{"compound": "PdO₂F", "space_group": "C222₁", "method": "SevenNet-0 (machine-learned potential)", "formation energy [eV per atom]": -0.5}